Compound & Space group & Functional & ω$_{log}$ [meV] & London magnetic penetration depth of the defect-free crystal [nm] & Clean-limit coherence length [nm] & Electron–phonon coupling constant times mean square phonon energy [meV²] \\
\hline
Au1 Si1 Sr1 & P-6m2, no. 187 & PBEsol & 14.0 & 49 & 746 & 171 \\
Ba2AuTl & Fm-3m & PBEsol & 4.8 & 51 & 664 & 25 \\